Calculated properties

formula  symmetry  method  formation energy difference (RPA − DFT) [eV per atom]
Fe2TiSi  Fm-3m, #225  derived from our DFT code (r²SCAN) and from the RPA on formation and cohesion (on r²SCAN's orbitals)  -0.06
In7Te  Fm-3m  derived from ABINIT (r²SCAN) and from the RPA on formation and cohesion (on r²SCAN's orbitals)  -0.01
chalcopyrite CuGaSe2  I-42d, #122  derived from our DFT code (r²SCAN) and from the RPA on formation and cohesion (on r²SCAN's orbitals)  -0.04
marcasite-type FeSe2  -  derived from our DFT code (r²SCAN) and from the RPA on formation and cohesion (on r²SCAN's orbitals)  -0.12